Ru(0001), with a quarter layer of O in hcp hollows (2×2), surface Ru atom (bonded to 9 Ru, and to Cl of the adsorbate; 1.2 Å below the adsorbate-free surface's top heavy atom; one of 3 alike) beside reacted SiMe2Cl2 (split into C2H6ClSi (on O and Ru) and Cl (on Ru)), coverage 0.99 per nm² by r2SCAN on r2SCAN+rVV10 geometries (remark: other products may be lower) => ground-state Bader charge of Ru 0.10 e, Bader charge of Ru with the core hole (hole charge included) -0.19 e, initial-state Ru 3d5/2 CLS range over like atoms (max − min) 0.09 eV